When La2Sn2O7 pyrochlore is calculated with HSEsol, the V/N is 13.6 Å^3/atom.